Q: What does r2SCAN+SOC give for dicalcium silicate (P21/m)?
A: The bandgap (r2SCAN, SOC included) is 4.99 eV.

Task: estimate the DFT (r2SCAN) result for Y3Ni7P4 (C2/m).
Answer: magnetic moment per atom 0.00 μB per atom

Q: What does r2SCAN+U give for InPuSnCl6 (P42nm)?
A: The site-projected magnetic moment of Pu is 4.73 μ_B.

Q: What does DFT (r2SCAN) give for Fe2Ni3Ir5 (C2/m)?
A: The calculated SOC-corrected band gap is 0.00 eV.

Q: What does r2SCAN+rVV10 give for CaIn4SnS8 (R3m)?
A: The Im ε_inter at ħω = 0.5 eV is 0.02, the Im ε_inter at ħω = 0.75 eV is 1.5, the Im ε_inter at ħω = 1 eV is 0.94, the Im ε_inter at ħω = 1.25 eV is 0.50, the Im ε_inter at ħω = 1.5 eV is 0.95 and the Im ε_inter at ħω = 2 eV is 0.73.

Q: What does DFT (r2SCAN) give for Cs2AmO4 (I4/mmm)?
A: The average partial charge on cesium by Bader partitioning is 0.85 e, the average partial charge on americium by Bader partitioning is 2.52 e and the average partial charge on oxygen by Bader partitioning is -1.06 e.

Task: estimate the r2SCAN+rVV10 result for RbNiPuSe3 (P21/m).
Answer: Rb 4p orbital occupancy per atom 6.0, band center ε_4p − EF of occupied Rb states -11.23 eV, Ni 3d orbital occupancy per atom 8.7, band center ε_3d − EF of occupied Ni states -2.18 eV, Pu 6d orbital occupancy per atom 2.3 and Pu 5f orbital occupancy per atom 5.2

Q: What does r2SCAN+rVV10 give for K6MnTe4 (P63mc)?
A: The m*h,∥c is 1.0 m_0.

Task: estimate the DFT (r2SCAN) result for half-Heusler LiInGe (F-43m).
Answer: mean atomic volume 21.0 Å3/atom

Q: What does r2SCAN+rVV10 give for SrBiAs (Cmcm)?
A: The wavelength of the reflectance dip is 400 nm and the reflectivity at the dip is 31 %.

Task: estimate the DFT (r2SCAN) result for 3R-calcium digermanide.
Answer: mean atomic volume 23.9 Å3/atom

Task: estimate the HSE06+SOC result for Ba5Bi2O2 (P4/mmm).
Answer: effective mass of electrons 0.18 m_0

Task: estimate the DFT (r2SCAN) result for BaSr2Pt (Cc) (remark: metallic, and in good metals electrons carry most of the heat).
Answer: bulk/shear modulus ratio 1.73, longitudinal acoustic velocity 2.61 km s⁻¹, transverse wave speed cT 1.49 km s⁻¹, average sound velocity 1.66 km s⁻¹, T_Debye 139 K and theoretical minimum κL 0.25 W m-1 K-1

Q: What does r2SCAN+U shifted to the HSE06 gap give for Co2PaReO8 (Cmmm)?
A: The zero-frequency electronic refractive index is 2.56, the ion-clamped dielectric constant is 6.53, the index of refraction at 589 nm is 2.93, the long-wavelength birefringence is 0.317, the Δn(589 nm) is 0.348 and the direct absorption edge (α = 1 μm⁻¹) is 2.33 eV.

Task: estimate the r2SCAN+rVV10 result for C12H14CoLiN10O2 (C2/c).
Answer: hull distance 202 meV per atom, E_coh per atom 4.81 eV/atom and crystal density 1.46 g cm⁻³

Q: What does DFT (r2SCAN) give for Mn2Ni3Ir3 (Pmmm)?
A: The mean Mn Bader volume is 9.3 Å3, the mean Ni Bader volume is 10.7 Å3 and the mean Ir Bader volume is 16.6 Å3.

Task: estimate the DFT (r2SCAN) result for Y2MgZrN (P4/mmm).
Answer: Y 4d orbital occupancy per atom 2.1, band center ε_4d − EF of occupied Y states -1.50 eV, Zr 4d orbital occupancy per atom 2.9, band center ε_4d − EF of occupied Zr states -1.55 eV, N 2p orbital occupancy per atom 4.1 and band center ε_2p − EF of occupied N states -3.99 eV

Task: estimate the hybrid DFT (HSE06) result for cryolite (sodium hexafluoroaluminate).
Answer: calculated direct band gap 9.43 eV and calculated SOC-corrected band gap 9.35 eV

Task: estimate the DFT (r2SCAN) result for Sc3Fe4P4 (Immm).
Answer: bare plasma frequency ωpl 2.36 eV, rms band velocity at the Fermi level 2.30 ×10⁵ m/s, ρλ 21.8 ×10⁻¹⁶ Ω m², smallest principal plasma frequency 2.12 eV, Drude plasma energy (maximum over directions) 2.55 eV and resistivity scaling figure of merit ρλ for the best axis 18.5 ×10⁻¹⁶ Ω m²

Q: What does DFT (r2SCAN) give for Sc3InO (Pm-3m)?
A: The bare plasma frequency ωpl is 3.44 eV, the rms band velocity at the Fermi level is 3.47 ×10⁵ m/s and the ρλ is 14.8 ×10⁻¹⁶ Ω m².

Task: estimate the DFT (r2SCAN) result for In15Sn4Bi (P4/mmm).
Answer: ρλ along the worst axis 10.5 ×10⁻¹⁶ Ω m²

Task: estimate the DFT (r2SCAN) result for ordered Sc7Hf0.5Zr0.5 (Amm2).
Answer: calculated SOC-corrected band gap 0.00 eV

Task: estimate the r2SCAN+rVV10 shifted to the HSE06 gap result for LaInBr4 (R-3m).
Answer: zero-frequency electronic refractive index 2.06, ion-clamped dielectric constant 4.26, index of refraction at 589 nm 2.15, long-wavelength birefringence 0.078, Δn(589 nm) 0.104 and Abbe coefficient 16

Q: What does DFT (r2SCAN) give for YZn2Al (Cmcm)?
A: The ρλ along the worst axis is 17.9 ×10⁻¹⁶ Ω m².

Task: estimate the r2SCAN+SOC result for YTaO2(TeO3)2 (Cmce).
Answer: magnitude of the valence-band spin splitting 0.00 meV, valence-band spin-splitting coefficient α 0.00 eV Å, CB spin splitting 0.00 meV and spin-splitting coefficient αCB 0.00 eV Å

Task: estimate the DFT (r2SCAN) result for Y2Rh5ZnGa2 (P4/mbm).
Answer: D(EF) 0.44 per eV per atom

Q: What does DFT (r2SCAN) give for CaMgAg6 (Pmm2)?
A: The formation energy from the elements is -0.15 eV/atom.

Task: estimate the DFT (r2SCAN) result for Ta11Ga4 (P2/m).
Answer: DOS(EF) (with SOC) 0.59 per eV per atom

Q: What does r2SCAN shifted to the HSE06 gap give for KAgHfF6 (P312)?
A: The refractive index at 589 nm (E ⊥ c) is 1.46 and the refractive index along the c axis at 589 nm is 1.44.

Task: estimate the DFT (r2SCAN) result for Ca5Pd6Ge6 (Im-3m).
Answer: Vzz(Pd) -6.80 ×10²¹ V/m², Pd-site field-gradient asymmetry parameter 0.00, modulus of the palladium nuclear quadrupole coupling e²Qq/h 109 MHz, highest zero-field quadrupole resonance frequency of the Pd nuclei 32.6 MHz, Vzz(Ge) -0.27 ×10²¹ V/m² and Ge-site field-gradient asymmetry parameter 0.00

Task: estimate the DFT (r2SCAN) result for CrIr3 (Pmmn).
Answer: ρλ along the worst axis 11.1 ×10⁻¹⁶ Ω m²

Q: What does DFT (r2SCAN) give for V3Ni4Pt (I4/mmm)?
A: The V 3d PDOS at EF (states/eV/V atom) is 1.21, the Ni 3d PDOS at EF (states/eV/Ni atom) is 0.67 and the Pt 5d PDOS at EF (states/eV/Pt atom) is 0.43.